Computed values

Calculations on B2NSb in P-6m2 with r2SCAN+rVV10 yield a formation energy of 1.60 eV/atom.